DFT results

HSE06 predicts that SnSi8C (space group Cm) has a calculated VBM–CBM gap of 0.00 eV.

PET-MAD-S 1.6 (machine-learned potential) predicts that AuAl (space group P4/nmm) has a ΔH_f of -0.36 eV/atom. In experiments on AuAl (β), the formation enthalpy is -77.4 kJ/mol.

TM predicts that SnGe2Si5 (space group P3m1) has a density of states within about 0.4 eV of the Fermi energy of 0.120 states/eV per atom.

PET-OMat-S (machine-learned potential) predicts that CuMoO4 (space group Cmcm) has an isotropic shear modulus μ (Hill approximation) of 26.59 GPa, a VRH-averaged elastic modulus E of 68.39 GPa, a Poisson's ratio ν_H in the Hill approximation of 0.286, a longitudinal sound velocity v_l (polycrystalline) of 4.406 km s⁻¹, a polycrystalline shear wave velocity of 2.411 km s⁻¹ and a Debye temperature from elastic wave velocities of 335.9 K.

r²SCAN+D3(BJ) gives the point defect S_Ti× (next to 6 S) in Ti2Pt3S5Se5 (space group P3m1) (45-atom simulation cell, with respect to the elemental phases) a defect formation energy of 5.67 eV.

PBEsol gives the (100) surface of RuN2 (space group Pnnm) (6.1 Å film) a density of states within about 0.2 eV of the Fermi energy of 0.874 states/eV per atom.

r²SCAN+rVV10 predicts that Pt substituting for Sn in SnSb2Te4 (space group R-3m) (1 in 4) (remark: doubtful: the moment doesn't fit the electron count, so bands are partly filled on this k-mesh) has a calculated gap between the highest occupied and lowest unoccupied levels of 0.000 eV.

mBEEF predicts that a (11-20) film of BaPdAgZn (about 9 Å thick, with Cu for the outermost Ag) has a work function Φ of 3.17 eV.

LDA+U gives the (0001) surface of PuCl3 (space group P63/m) (6.2 Å film) (remark: doubtful) a work function Φ of 5.62 eV.

r2SCAN gives CuAl7 (space group P4/mmm) a density of states within about 0.4 eV of the Fermi energy of 0.343 states/eV per atom.

MS1 predicts that Ta3W4Mo (space group P4/mmm) has a density of states within about 0.4 eV of the Fermi energy of 0.525 states/eV per atom.

HSE06 gives the point defect Br_O (2-fold site) in magnesium metavanadate (MgV2O6) (space group C2/m) (on 1 of 36 sublattice sites) (remark: doubtful: this method may have relaxed the cell to another structure than the given one) a calculated max. energy gap near E_F of 2.581 eV and a calculated gap between the highest occupied and lowest unoccupied levels of 2.581 eV.